| formula | case | functional | nearest-neighbor Ca-O distance (charge state +1) [Å] | off-center displacement of Ca (charge state +1) [Å] |
|---|---|---|---|---|
| LiNbO3-type LiTaO3 | substitutional Ca on the Li site | DFT-HSE06 | 2.18 | 0.29 |